Computed values

Q: What does HISS give for interstitial Au in alpha-Al2O3 (space group R-3c) (net spin 0 μB at charge +3 and 1 μB at charge +2, in a metastable form at charge +2) (remark: the same atoms are lower as another defect)?
A: The mass-weighted displacement ΔQ between the charge states (+3/+2) is 4.48 amu^½ Å and the largest displacement of an atom between the charge states (+3/+2) is 0.63 Å.

Q: What does r²SCAN give for the hydrogen interstitial in alpha-quartz SiO₂ (total magnetic moment 1 μB for q = 0 and 0 μB for q = -1) (remark: one charge is never the lowest (negative U))?
A: The mass-weighted displacement ΔQ between the charge states (0/-1) is 4.37 amu^½ Å and the largest displacement of an atom between the charge states (0/-1) is 0.60 Å.

Task: estimate the HSE06 result for cobalt substituting for hafnium in m-HfO₂ (spin magnetic moments of 2 and 3 μB in charge states +1 and 0, respectively, metastable in charge state 0) (remark: the same atoms are lower as another defect; the spin is unsure; a lower electronic state was found).
Answer: mass-weighted displacement ΔQ between the charge states (+1/0) 2.19 amu^½ Å and largest displacement of an atom between the charge states (+1/0) 0.23 Å

Task: estimate the DD-r2SCAN result for the complex formed by boron substituting for silicon and the hydrogen interstitial in β-Si₃N₄ (spin magnetic moments of 1 and 0 μB in charge states -1 and -2, respectively, metastable in charge state -1) (remark: it has rearranged away from the named sites; one charge is never the lowest (negative U); the pair isn't bound at some charges).
Answer: mass-weighted displacement ΔQ between the charge states (-1/-2) 1.00 amu^½ Å and largest displacement of an atom between the charge states (-1/-2) 0.11 Å